First-principles data

crystal  symmetry  case  method  remark  result  observed
V3Cu  Pm-3n, cubic  -  DFT-LDA  doubtful: the smearing may have much effect on the result  electronic density of states near the Fermi level (within about 0.2 eV) 1.739 states/eV per atom; largest local magnetic moment (spin contribution) 0.000 μB  -
HfRh  Cmcm, orthorhombic  -  r2SCAN+rVV10  -  electronic density of states near the Fermi level (within about 0.2 eV) 0.540 states/eV per atom; mean Fermi speed 4.527 10⁵ m/s  -
SrLaTi2O6  I-42m, tetragonal  -  r2SCAN+rVV10  -  electronic density of states near the Fermi level (within about 0.2 eV) 0.279 states/eV per atom  -
MgRh5  P-62m, hexagonal  -  DFT (r2SCAN)  -  electronic density of states near the Fermi level (within about 0.2 eV) 1.148 states/eV per atom  -
K3NaN4Br2  Cm, monoclinic  -  BEEF-vdW  -  electronic density of states near the Fermi level (within about 0.2 eV) 0.606 states/eV per atom  -
MnGaGe  P4/nmm, tetragonal  -3.6% biaxial strain in the (100) plane, other dimensions held  rVV10  -  electronic density of states near the Fermi level (within about 0.2 eV) 0.563 states/eV per atom; spin polarization near the Fermi level -50.83 %; largest local magnetic moment (spin contribution) 1.745 μB  unstrained MnGaGe (Cu2Sb type, P4/nmm): ordered moment 1.66 μB (for Mn, M(I) site)
gray arsenic  R-3m, rhombohedral  -2% uniaxial strain along [11-20]  GAM  -  electronic density of states near the Fermi level (within about 0.2 eV) 0.095 states/eV per atom  -
Ti4MoCu3  P4/mmm, tetragonal  on the lattice of Ti4MoRu3  DFT (r2SCAN)  -  electronic density of states near the Fermi level (within about 0.2 eV) 0.795 states/eV per atom; spin polarization near the Fermi level 3.12 %; largest local magnetic moment (spin contribution) 0.747 μB  -
LaZnGe  Imma  -  vdW-DF2  -  electronic density of states near the Fermi level (within about 0.2 eV) 0.708 states/eV per atom  -
Hf2AgGa  Fm-3m, cubic  -  DFT (r2SCAN)  -  electronic density of states near the Fermi level (within about 0.2 eV) 0.388 states/eV per atom; mean Fermi speed 2.620 10⁵ m/s  -
InAl2BSb4  Amm2  -  DFT (r2SCAN)  -  electronic density of states near the Fermi level (within about 0.2 eV) 0.035 states/eV per atom  -
MnIn  P6/mmm  -  PBEsol+SOC  -  electronic density of states near the Fermi level (within about 0.2 eV) 1.207 states/eV per atom; largest local magnetic moment (spin contribution) 3.205 μB; maximum absolute local orbital moment 0.009 μB  -
α-VIr  -  -  DFT-LDA  -  electronic density of states near the Fermi level (within about 0.2 eV) 0.675 states/eV per atom; mean Fermi speed 2.843 10⁵ m/s  -
ZrTi3Sb2P2  P3m1  -  MS-B86bl  -  electronic density of states near the Fermi level (within about 0.2 eV) 0.313 states/eV per atom  -
Ti2TaGeSi5  C2, monoclinic  -  r2SCAN+SOC  -  electronic density of states near the Fermi level (within about 0.2 eV) 0.279 states/eV per atom  -
chromium tetraboride (CrB4)  Immm, orthorhombic  -1.6% uniaxial strain along [100]  revTPSS  -  electronic density of states near the Fermi level (within about 0.2 eV) 0.089 states/eV per atom  -
Cu2AgZn  P4mm, tetragonal  -  vdW-DF2  -  electronic density of states near the Fermi level (within about 0.2 eV) 0.309 states/eV per atom; mean Fermi speed 10.24 10⁵ m/s  -
MnCo  Pm-3m, cubic  +2.4% biaxial strain in the (110) plane  DFT (r2SCAN)  -  electronic density of states near the Fermi level (within about 0.2 eV) 0.784 states/eV per atom; mean Fermi speed 3.484 10⁵ m/s; spin polarization near the Fermi level 79.91 %; largest local magnetic moment (spin contribution) 3.134 μB; total energy per atom referenced to zero strain 15.45 meV per atom; average in-plane stress (tensile positive) 8.583 GPa  -
NbInO2  R-3m, rhombohedral  -  hybrid DFT (HSE06)  -  electronic density of states near the Fermi level (within about 0.2 eV) 0.363 states/eV per atom; mean Fermi speed 5.865 10⁵ m/s  -
alpha-titanium  P63/mmc, hexagonal  -1% uniaxial strain along [11-20]  AM05  -  electronic density of states near the Fermi level (within about 0.2 eV) 1.141 states/eV per atom; mean Fermi speed 2.675 10⁵ m/s; total energy per atom referenced to zero strain 1.014 meV per atom; uniaxial stress σ (positive in tension) -1.428 GPa  -
Nb4B2SnGe  P-6m2, hexagonal  -  DFT (PBEsol)  -  electronic density of states near the Fermi level (within about 0.2 eV) 0.518 states/eV per atom  -
AuAsSe  Cm  -  rVV10  -  electronic density of states near the Fermi level (within about 0.2 eV) 0.317 states/eV per atom  -
GaAsTe2  R-3m  -  DFT (PBEsol)  -  electronic density of states near the Fermi level (within about 0.2 eV) 0.196 states/eV per atom; mean Fermi speed 5.399 10⁵ m/s; arithmetic mean of the Voigt and Reuss shear moduli 34.28 GPa; aggregate Young's modulus Y (VRH) 83.32 GPa; elastic stiffness coefficient c11 93.97 GPa; elastic stiffness coefficient c12 18.38 GPa  -
ZrIrPtZn  I-4m2, tetragonal  -  BEEF-vdW  -  electronic density of states near the Fermi level (within about 0.2 eV) 0.329 states/eV per atom; mean Fermi speed 6.933 10⁵ m/s  -